Simulation summary

HSE06@PBE run on CdHgS2 in P63mc, #186, (10-10) face, 7.2 Å thick film finished: calculated band gap = 1.7 eV
DFT (PBEsol) run on aluminum thiophosphate in I-4, #82, Ge atom occupying a P lattice site, 12.5% Ge doping finished: calculated widest gap near the Fermi level = 2.121 eV, calculated gap between filled and empty levels = 0.000 eV
DFT (r2SCAN) run on SnGeCSi5 in Cm (remark: doubtful: the cell and its end members may not have kept one structure) finished: energy of mixing from SnGe2Si5 and SnC2Si5 in the Cm structure = 126.4 meV/atom
DFT (PBEsol) run on L10 NiFe in P4/mmm, #123, (110) face, 5.2 Å thick film finished: surface energy = 2.8 J/m²
DFT (PBE) run on SnTiSr2O6 in I4/m, #87, (100) face, 8.5 Å thick film finished: electron affinity = 3.7 eV
RPBE run on W4TiHf in F-43m, #216 finished: density of states within about 0.4 eV of the Fermi level = 0.478 states/eV per atom
DFT (PBE) run on Al2GaN3 in Cm, #8, Ge atom occupying an Al lattice site (site 2 of 4), 1 in every 8 substituted finished: substitution energy = 4.5 eV
DFT (PBE) run on rhombohedral antimony in R-3m, #166, (11-20) face, 10.9 Å thick film finished: mean distance to the nearest neighbour = 2.853 Å, distance between the film's outermost nuclei = 8.442 Å, shortest distance between two atoms = 2.759 Å
WC run on NbTiC2 in R-3m, #166, N atom occupying a C lattice site, 1 in every 14 substituted (remark: doubtful: it includes the strain energy of another functional's geometry) finished: substitution energy = -2.0 eV
PBE+D3(BJ) run on VZrHfTe6 in Cm, #8 finished: mean spacing of the layers = 6.530 Å
PET-MAD-S 1.6 (machine-learned potential) run on ZrCdSb2 in P3m1, #156 finished: bulk modulus = 41 GPa
DFT (PBE) run on CoNi3Si8 in Cmmm, Ge substituting for Si (next to 2 Co, 2 Ni and 6 Si), 6.25% Ge finished: density of states within about 0.4 eV of the Fermi level = 0.221 states/eV per atom
SevenNet-0+D3(BJ) (machine-learned potential) run on SbI3F8 in P-1, #2 finished: bulk modulus = 8 GPa
DFT (PBEsol) run on MgSiO3 in C2/m, (100) surface, 20.7 Å film finished: ionization potential = 6.6 eV
DFT (r2SCAN) run on willemite-II silicon nitride in I-43d, #220, Bi atom occupying a Si lattice site, 1 in every 12 substituted finished: lattice constant a = 6.576 Å, mean distance from the doped site to its 4 nearest neighbours = 2.165 Å, change in volume per atom = 6.398 %
DFT (PBE) run on beta-molybdenum disilicide in P6222, #180, (11-20) face, 8.4 Å thick film (remark: doubtful: it includes the strain energy of another functional's geometry) finished: surface energy = 2.1 J/m²
DFT-LDA run on Sn2AsP in P4/mmm, #123 finished: density of states within about 0.4 eV of the Fermi level = 0.369 states/eV per atom
PET-OMat-S (machine-learned potential) run on VTiSi4 in Amm2, #38, (010) face, 6.9 Å thick film finished: surface energy = 1.8 J/m²
PET-MAD-S 1.6 (machine-learned potential) run on Au4Y3 in R-3, #148, neutral Au vacancy defect (site 3 of 3), 28-atom simulation cell, Au-rich chemical potentials finished: formation energy = 2.0 eV
DFT (PBE) run on Al2Mg2Ba in Cm, #8 finished: density of states within about 0.4 eV of the Fermi level = 0.557 states/eV per atom
DFT (PBE) run on rock-salt InN in Fm-3m, neutral C interstitial, 32-atom cell finished: largest shift of a host atom = 0.643 Å
DFT (PBEsol) run on Pb2CGe in R3m, (11-20) surface, 8.2 Å film finished: surface energy = 1.0 J/m²
DFT (r2SCAN) run on magnesium oxide, (001) face, 8.4 Å thick film finished: ionization potential = 5.5 eV [measured: MgO (Fm-3m): ionisation energy = 6.7 eV (MIES)]
SevenNet-0 (machine-learned potential) run on monoclinic hafnium oxide in P21/c, #14, (001) face, 10.5 Å thick film finished: surface energy = 1.4 J/m²
WC run on SC16 gallium arsenide, (110) face, 9.7 Å thick film finished: electron affinity = 4.2 eV [measured: GaAs (F-43m): electron affinity = 4.07 eV (single crystal, (110) face, photoelectric threshold minus gap)]
r²SCAN+rVV10 run on K2Pb3P in R-3m (remark: doubtful: it includes the strain energy of another functional's geometry) finished: energy of mixing from KPb2 and KP2 in the Fd-3m structure = -45.33 meV/atom
r²SCAN+rVV10 run on K2OsBr6 in Fm-3m, neutral Os vacancy, 36-atom cell finished: density of states within about 0.4 eV of the Fermi level = 0.589 states/eV per atom, spin polarisation near the Fermi level = -32.65 %, net spin moment of the cell = 8.315 μB, largest spin moment on one atom = 1.981 μB
r²SCAN+SOC run on WGeSi in I4mm, As substituting for Si, 1 in 9 finished: density of states within about 0.4 eV of the Fermi level = 0.186 states/eV per atom
PET-OMat-S+D3(BJ) (machine-learned potential) run on Cd2Y2Cs2TeSe5 in Amm2, #38 finished: bulk modulus = 23 GPa
r²SCAN+rVV10 run on thorium tritelluride in P21/m, #11, freestanding sheet, 1L finished: electron affinity = 4.8 eV
vdW-DF2 run on SnPb3Se2Te2 in I4/mmm (remark: doubtful: it includes the strain energy of another functional's geometry) finished: formation energy = -0.3 eV per atom
DFT (PBEsol) run on Ir3Ni in Pm-3m, #221 finished: formation energy = 0.1 eV per atom